{"formula": "monoclinic HfO2", "sg": "P21/c", "case": "Lu on Hf's site next to Zr on Hf's site, charge 0, spin 1/2, about C1 symmetry, nucleus: Hf with 7 O at 2.04 to 2.21 Å, 2.21 Å from the atom with the most spin", "xc": "r2SCAN on HSE06 geometries", "remark": "the isotropic part lacks core polarization", "A_iso(¹⁷⁷Hf) [MHz]": -13.6, "¹⁷⁷Hf anisotropic hyperfine parameter b (A∥ = a + 2b) [MHz]": -0.57}